| formula | system | theory | remark | log₁₀ of the net reaction rate per surface site (s⁻¹) at 150 °C, side reactions ignored | log₁₀ of the net reaction rate per surface site (s⁻¹) at 250 °C, side reactions ignored | log₁₀ of the net reaction rate per surface site (s⁻¹) at 350 °C, side reactions ignored | log₁₀ of the net reaction rate per surface site (s⁻¹) at 450 °C, side reactions ignored |
|---|---|---|---|---|---|---|---|
| amorphous HfO2 with 6.7 OH per 100 Å² of surface | reaction C8H11O3Si* + H2O → C8H12O3Si + OH* at a full inhibitor layer of trimethoxy(phenyl)silane (bound by SiPh(OMe)3 + H* → SiC8H11O2* + CH4O; 2.5 per nm²), 1.19 nm² slab cell, gas phase at 10 Pa | transition-state theory on ωB97M-V//r2SCAN+rVV10 | r2SCAN+rVV10 missed its lab check on layers' densities and losses; a higher saddle may lie on the way; an unconfirmed saddle; one patch of a glass that a learned potential made; the loss may only thin the layer; with estimated vibrations | -4.9 | -3.7 | -2.9 | -2.4 |